| Formula | System | Theory | Result |
|---|---|---|---|
| gaseous TaCl3(OMe) | name: trichloro(methoxo)tantalum | ωB97X-D3(BJ) | Ta-Cl distance (center to ligand) 2.299 Å; Ta-O distance 1.847 Å; smallest Cl-Ta-Cl angle 100 degrees; largest Cl-Ta-Cl angle 126 degrees; smallest Cl-Ta-O angle 101 degrees; largest Cl-Ta-O angle 131 degrees |
| gaseous TaCl3Br | name: bromotrichlorotantalum | ωB97X-D3(BJ) | Ta-Cl distance (center to ligand) 2.274 Å; Ta-Br distance 2.418 Å; smallest Br-Ta-Cl angle 104 degrees; largest Br-Ta-Cl angle 120 degrees; smallest Cl-Ta-Cl angle 104 degrees; largest Cl-Ta-Cl angle 122 degrees |
| the transition state of the gas-phase ligand exchange Ta(CH3)3Cl2 + Si2H6 → TaH(CH3)3Cl + SiH3SiH2Cl | singlet path | ωB97X-D3(BJ) | Ta-Cl distance (breaking bond) 2.56 Å; Ta-Cl Mayer bond order (breaking bond) 0.56; Si-H distance (breaking bond) 1.63 Å; Si-H Mayer bond order (breaking bond) 0.45; Ta-H distance (forming bond) 1.86 Å; Ta-H Mayer bond order (forming bond) 0.43 |
| vapor-phase conversion of TaCl₅ and SiCl₃ into TaCl₄ and SiCl₄ by an abstraction mechanism | - | ωB97X-D3(BJ) | Ta-Cl distance (reacting bond in the first reactant) 2.27 Å; Ta-Cl Mayer bond order (reacting bond in the first reactant) 1.22; Hirshfeld charge on the Ta in the first reactant 0.61 e |